{"compound": "amorphous In-Zn mixed oxide with a molar In-to-Zn ratio of 5:1", "system": "mean spectrum of 8 random O atoms, defect-free, quenched sample 5, 1 eV broadening, energy scale calibrated to ZnO's measured peak", "method": "r²SCAN with a full core hole", "remark": "such values missed their lab check; a learned potential made the glass", "O K-edge absorption onset at a cross section of 0.25 Mb [eV]": 531.40, "spectral centroid Ec of the oxygen K-edge absorption in the range 528 to 548 eV [eV]": 538.34, "O K-edge XANES peak energy (peak 1 of 2) [eV]": 533.5, "O K-edge absorption peak energy (2nd of 2 peaks) [eV]": 538.2}
{"compound": "amorphous Ga-Zn oxide (Ga:Zn = 1:1)", "system": "O atom (of a hydroxyl; neighbours Ga at 1.89 Å (which has 4 O), Zn at 2.01 Å (4 O), Zn at 2.25 Å (4 O); H at 1.011 Å; 1.01 Å from the defect) at interstitial H (charge +1; as a hydroxyl; nearest metals Ga at 2.3 Å, Zn at 2.4 Å, Zn at 2.5 Å, Ga at 2.7 Å and Ga at 2.8 Å), 1 eV broadening, energy scale calibrated to ZnO's measured peak", "method": "r²SCAN with half a core hole", "remark": "such values missed their lab check; a learned potential made the glass", "O K-edge absorption onset at a cross section of 0.25 Mb [eV]": 534.10, "spectral centroid Ec of the oxygen K-edge absorption in the range 528 to 548 eV [eV]": 540.33, "E_peak of the O K-edge absorption (single peak) [eV]": 540.9}
{"compound": "amorphous InGaZnO4 (cooled at 270 K/ps)", "system": "O atom (neighbours Zn at 2.01 Å (which has 4 O), Zn at 2.06 Å (4 O), In at 2.21 Å (5 O), In at 2.22 Å (5 O)), defect-free, quenched sample 8, 1 eV broadening, energy scale calibrated to ZnO's measured peak", "method": "r²SCAN with a full core hole", "remark": "such values missed their lab check; a learned potential made the glass", "O K-edge absorption onset at a cross section of 0.25 Mb [eV]": 531.81, "spectral centroid Ec of the oxygen K-edge absorption in the range 528 to 548 eV [eV]": 538.21, "O K-edge XANES peak energy (peak 1 of 3) [eV]": 533.3, "O K-edge absorption peak energy (2nd of 3 peaks) [eV]": 536.9, "O K-edge photoabsorption peak location (no. 3 of 3) [eV]": 542.2}
{"compound": "amorphous In-Ga mixed oxide with a molar In-to-Ga ratio of 1:5", "system": "O atom (neighbours Ga at 1.81 Å (which has 4 O), Ga at 1.91 Å (4 O), Ga at 2.01 Å (6 O); 3.63 Å from the defect) at an O vacancy (charge 0; the missing O was bonded to 3 Ga; nearest metals Ga at 1.4 Å, Ga at 1.8 Å, Ga at 2.2 Å, Ga at 3.4 Å and Ga at 3.4 Å), 1 eV broadening, energy scale calibrated to ZnO's measured peak", "method": "r²SCAN with a full core hole", "remark": "such values missed their lab check; a learned potential made the glass", "O K-edge absorption onset at a cross section of 0.25 Mb [eV]": 532.48, "spectral centroid Ec of the oxygen K-edge absorption in the range 528 to 548 eV [eV]": 539.14, "O K-edge XANES peak energy (peak 1 of 4) [eV]": 534.0, "O K-edge absorption peak energy (2nd of 4 peaks) [eV]": 535.6, "O K-edge photoabsorption peak location (no. 3 of 4) [eV]": 540.2, "4th peak energy in O K-XANES (of 4 peaks) [eV]": 542.7}
{"compound": "amorphous In-Ga-Zn oxide (In:Ga:Zn = 3:2:1)", "system": "O atom (neighbours Ga at 1.85 Å (which has 4 O), Ga at 1.88 Å (4 O), In at 2.20 Å (5 O)), defect-free, quenched sample 6, 1 eV broadening, energy scale calibrated to ZnO's measured peak", "method": "LAK with a full core hole on r²SCAN geometries", "remark": "such values missed their lab check; a learned potential made the glass", "O K-edge absorption onset at a cross section of 0.25 Mb [eV]": 532.32, "spectral centroid Ec of the oxygen K-edge absorption in the range 528 to 548 eV [eV]": 538.54, "O K-edge XANES peak energy (peak 1 of 2) [eV]": 535.2, "O K-edge absorption peak energy (2nd of 2 peaks) [eV]": 545.0}
{"compound": "amorphous In-Ga mixed oxide with a molar In-to-Ga ratio of 1:2", "system": "O atom (neighbours Ga at 1.83 Å (which has 4 O), In at 2.08 Å (5 O), In at 2.20 Å (6 O)), defect-free, quenched sample 3, 1 eV broadening, energy scale calibrated to ZnO's measured peak", "method": "LAK with a full core hole on r²SCAN geometries", "remark": "such values missed their lab check; a learned potential made the glass", "O K-edge absorption onset at a cross section of 0.25 Mb [eV]": 531.86, "spectral centroid Ec of the oxygen K-edge absorption in the range 528 to 548 eV [eV]": 538.26, "O K-edge XANES peak energy (peak 1 of 2) [eV]": 533.6, "O K-edge absorption peak energy (2nd of 2 peaks) [eV]": 537.3}